Calculated properties

We ran HSE06 hybrid DFT on Si on B's site next to a vacancy of N in BN [F-43m] (charge -1, spin 1/2, about C1 symmetry, nucleus: B with 3 N at 1.54 to 1.56 Å and 1 Si at 2.14 Å, with the most spin) and found that its ¹¹B quadrupolar coupling constant C<sub>Q</sub> is 0.44 MHz, its nuclear quadrupole coupling asymmetry η is 0.49, its Voronoi spin population of the atom is 0.378 electrons, its integrated s spin density inside the atomic PAW sphere is 0.044 electrons and its p-orbital spin population in the atom's PAW sphere is 0.211 electrons.